r2SCAN predicts that Ge₃SiO₈ [C2, No. 5] has a lattice constant a of 7.048 Å, a lattice constant b of 7.043 Å and a lattice constant c of 7.026 Å.
PBEsol predicts that zincblende ZnSe [F4̄3m, No. 216] has a lattice constant a of 5.637 Å. As measured, ZnSe (F-43m) has a = 5.668 Å (cubic, 300 K).
r2SCAN predicts that Se_Sb in FeNbSb [F4̄3m, No. 216] (1 of 8 replaced) has a lattice constant a of 5.898 Å, a mean distance from the doped site to its 4 nearest neighbours of 2.489 Å and a change in volume per atom of -1.306 %.
PBEsol predicts that Ni₂Pd [P3̄m1, No. 164] has a lattice constant a of 2.600 Å, a lattice constant c of 6.161 Å, a density of 10.30 g/cm³, a mean distance to the nearest neighbour of 2.475 Å and a shortest distance between two atoms of 2.412 Å.